Simulation summary

Q: What does rev-vdW-DF2 give for interstitial F in the subsurface of Si-terminated NiSi2(111) (5.9 F/nm² adlayer (3 per cell), weakest-bound atom placed in its most stable position at most 2.58 Å beneath the surface, all others adsorbed) (remark: this method missed its lab check on pure metals)?
A: The energy referenced to fluorine adsorbed on the surface is 3.11 eV.

Q: What does BEEF-vdW on rescaled rev-vdW-DF2 geometries give for Al-terminated γ-TiAl(110) slab with F in a subsurface interstitial position (indices of the four-atom cell, the most weakly bound atom of an adsorbed layer of 10.2 F atoms/nm² (7 per cell), with the others left on the surface, most stable site 2.15 to 5 Å deep) (remark: the same calculation in rev-vdW-DF2 missed its lab check on pure metals)?
A: The energy referenced to fluorine adsorbed on the surface is 2.71 eV.

Q: What does rev-vdW-DF2 give for interstitial fluorine just below the aluminum-terminated (001) surface of θ-phase CuAl2 (1.4 F atoms/nm², lowest-energy site within 2.15 Å below the surface) (remark: this method missed its lab check on pure metals; reference state: not fully relaxed)?
A: The energy referenced to fluorine adsorbed on the surface is 1.39 eV.

Task: estimate the RPBE on rescaled rev-vdW-DF2 geometries result for a subsurface F interstitial in NiAl(110) (Al/Ni termination) (5.7 F/nm² adlayer (4 per cell), weakest-bound atom placed in its most stable position at most 2.15 Å beneath the surface, all others adsorbed) (remark: the same calculation in rev-vdW-DF2 missed its lab check on pure metals).
Answer: energy referenced to fluorine adsorbed on the surface 2.10 eV

Q: What does r2SCAN+rVV10 on rescaled rev-vdW-DF2 geometries give for interstitial fluorine just below the copper (111) surface (5.9 F/nm² adlayer (3 per cell), weakest-bound atom placed in its most stable position at most 2.15 Å beneath the surface, all others adsorbed) (remark: the same calculation in rev-vdW-DF2 missed its lab check on pure metals; a host atom moved far off its site; metastable, as a structure with another adatom moved lies lower)?
A: The energy referenced to fluorine adsorbed on the surface is 2.45 eV.